Computed values

GFN1-xTB (tight binding) gives Mo3S6Se2Ta [No. 6] (+2% biaxial (001) strain at constant perpendicular cell length) an electronic DOS in a window of about ±0.4 eV centered on the Fermi energy of 0.281 states/eV per atom, a ΔE vs. the undeformed cell of 8.031 meV per atom and an average in-plane normal stress (+ tensile, − compressive) of 3.450 GPa.
PET-OMat-S (machine-learned potential) predicts that SnGeN2 [Ima2] (+3% biaxial strain in the (010) plane) has a ΔE vs. the undeformed cell of 16.84 meV per atom and an average in-plane normal stress (+ tensile, − compressive) of 6.010 GPa.
PBE+U predicts that CdZnFe4O8 [Pmmn] has a largest local spin magnetic moment μ_spin of 4.280 μB.
revTPSS predicts that Li2MnO2 [No. 164] (remark: doubtful: it includes the strain energy of another functional's geometry) has a formation energy per atom of -1.64 eV/atom.